DFT results

Calculations on the reaction [C5H7O2]* + Mo(MeCp)(CO)2(NO) → [C5H7O2]Mo(MeCp)(CO)(NO)* + CO (Mo(MeCp)(CO)2(NO) = dicarbonyl(methylcyclopentadienyl)(nitrosyl)molybdenum) at a full inhibitor layer of acetylacetone (enol) (bound by Hacac → C5H7O2* + ½ H2; 2.7 per nm²) on clean W(110) surface (1.48 nm² periodic slab model) with optB88-vdW//r²SCAN+rVV10 (remark: not checked against measurements; a spectator ligand has slipped on or left its metal; an unconfirmed saddle) yield an apparent barrier (transition state vs. separated reactants) of 1.87 eV and an activation barrier relative to the adsorbed state of 2.57 eV.

With HSE06 hybrid DFT, we obtain for a substitutional tungsten impurity at the hafnium site in ordered Hf0.5Zr0.5O2 (Pc, #7) (total spin moment of 0 μB in the +2 charge state and 1 μB in the +1 charge state) a double donor level (+2/+1) above E_v of 3.06 eV and a double donor level (+2/+1) below E_c of 2.55 eV.

Calculations on the reaction O-H* + MoO2Cl2 → O-MoO2Cl* + HCl at a full inhibitor layer of isopropanol (bound by iPrOH + OH* → C3H7O* + H2O; 3.6 per nm²), less one molecule per cell, on amorphous Al2O3 with 7.2 OH per nm² (1.11 nm² cell) with HSE06-D3(BJ)//r²SCAN+rVV10 (remark: not checked against measurements; one patch of a glass that a learned potential made; the slab has a lower form) yield an apparent barrier (transition state vs. separated reactants) of -0.24 eV, an activation barrier relative to the adsorbed state of 1.08 eV, a reaction energy from the separated reactants to the adsorbed products of -0.66 eV and an energy of the separated products relative to the separated reactants of -0.44 eV.

With transition-state theory on ωB97M-V//PBE0-D3(BJ), we obtain for the gas-phase reaction SiMeCl3 + H2O → SiCl3(OH) + CH4 (remark: not checked against measurements; the barrier from the reactants' complex may be much higher) a log10(k′/s⁻¹), with k′ the pseudo-first-order rate constant at 100 Pa co-reactant and 200 °C of -18.3, a log10(k′/s⁻¹), with k′ the pseudo-first-order rate constant at 100 Pa co-reactant and 300 °C of -14.7 and a log10(k′/s⁻¹), with k′ the pseudo-first-order rate constant at 100 Pa co-reactant and 400 °C of -12.1.

Calculations on an O atom (bonded to 2 Si at 1.60 to 1.67 Å with an angle of 139°; 3.3 Å from the defect's centre; 0.8 Å into the amorphous SiO2 from the Si/SiO2 interface at the channel's lower face) at a Si dangling bond (backed by three Si) (charge -1; 0.3 Å into the Si from the Si/SiO2 interface at the channel's lower face) in a stack of film of Al2O3 on SiO2-covered Si(001) with HSE06 ΔSCF (remark: atoms' shifts narrowly missed their lab check; one small model of the interface) yield a ΔBE (O 1s, same atom, with defect minus without) of -0.54 eV.

With rev-vdW-DF2, we obtain for a vacancy of Se in free-standing monolayer WSSe (Janus 2H) (remark: not checked against measurements) a ΔH_f (neutral, Δμ_Se = 0, bulk Se reference) of 2.39 eV.

With rev-vdW-DF2, we obtain for an adlayer of NH on Ru/Si-terminated CsCl-type RuSi(110) (0.97 nm² cell) (remark: not checked against measurements) an E_f per adsorbate at 1.0 nm⁻² (average, referenced to NH3(g) and H2(g)) of -0.10 eV and an E_f per adsorbate at 4.1 nm⁻² (average, referenced to NH3(g) and H2(g)) of -0.19 eV.

With r²SCAN+rVV10, we obtain for one triplet O2 molecule in amorphous HfSiO4 (at one cell's bottleneck, in a ring of 4 Hf, 2 Si and 6 O atoms, centred 1.99 Å from the nearest atom of the undisturbed glass, closest contact O to O 2.45 Å) (remark: not checked against measurements; a learned potential made the glass; the search can miss sites where the gas takes an electron or reacts) a permeation activation energy E_P (maximum along the most favorable pathway through the glass, measured from the free gas) of 0.90 eV, a diffusion barrier (highest point on the lowest-barrier path through the glass, relative to the lowest-energy site) of 1.31 eV and a change in the permeation barrier due to zero-point motion of 0.05 eV.